First-principles data

With DFT-LDA, we obtain for ScInAl2N4 [I-4] (-2% biaxial strain in the (001) plane) a calculated band gap of 2.75 eV.
With GGA-PBE, we obtain for HfP2S6 [Fdd2] a calculated band gap of 2.33 eV.
With r²SCAN, we obtain for NaAuC2N2 [R-3] a calculated band gap of 1.75 eV.
With PW91, we obtain for SnSi3 [R3m] (+1% uniaxial strain along [11-20]) (remark: doubtful: so small a gap may close between the k-points) a calculated band gap of 0.07 eV.